Calculated properties

With DFT (r2SCAN), we obtain for AlGaSb₂ (aluminum gallium antimonide) (space group #123) an enthalpy of formation of 0.05 eV/atom.